gaseous Ti(C5Me5)H3⁻, doublet, anion of: trihydrido(pentamethylcyclopentadienyl)titanium by ωB97X-D3(BJ) -> Hirshfeld atomic charge of Ti 0.09 e, Hirshfeld charge on the pentamethylcyclopentadienyl ligand -0.40 e, least positive Hirshfeld partial charge on a single terminal hydrogen at the titanium center -0.26 e, highest Hirshfeld charge on a terminal H atom bonded to the central Ti -0.22 e, spin population (Hirshfeld) of the titanium atom 0.89, Hirshfeld spin population on the pentamethylcyclopentadienyl ligand 0.09